La4PdSn8 (#25) was studied in r2SCAN, where its avg. Bader vol. (La) equals 24.3 Å^3, its avg. Bader vol. (Pd) equals 22.7 Å^3 and its avg. Bader vol. (Sn) equals 31.6 Å^3.

La5NiGe2 (Pbam) was studied in r2SCAN (remark: metallic, and in good metals electrons carry most of the heat), where its Pugh's ratio B/G equals 2.08, its longitudinal sound velocity equals 3.67 km s⁻¹, its shear sound velocity equals 1.99 km s⁻¹, its average sound velocity equals 2.22 km s⁻¹, its Debye characteristic temperature equals 215 K and its theoretical minimum κL equals 0.45 W/m·K.